compound	symmetry	theory	mean atomic volume [Å³/atom]
Na3RhH4 (sodium rhodium hydride)	Cmcm	r2SCAN	13.3
LaSnGe (lanthanum tin germanide)	Cmcm	r2SCAN	27.5
Eu2Co12P7	P-6	r2SCAN	12.1
CuMg2TeO6	P1	r2SCAN	10.7
Ba2H2Se	P-3m1	r2SCAN+rVV10	27.0
intermetallic LaPdAgZn	R3m	r2SCAN	21.6
SrAlSnH (strontium aluminum tin hydride)	P3m1	r2SCAN	22.4
intermetallic SrCaPdAu	Amm2	r2SCAN	26.3
Cs2Ce2SnS6 (cesium cerium tin sulfide)	C2/m	r2SCAN+rVV10	32.4
CsAgCaBr4 (cesium silver calcium bromide)	P2_1/m	r2SCAN+rVV10	33.3
TiRuAl2	F-43m	r2SCAN	14.3
Hf4GeAs	P4/mcc	r2SCAN	19.1
intermetallic Sr2CaPt	Pnma	r2SCAN	35.4
C12H12FN5O3	P-1	r2SCAN+rVV10	9.0
intermetallic BaSrMg2Bi4	I4mm	r2SCAN+rVV10	32.7
Na2LiI3	Immm	r2SCAN+rVV10	30.7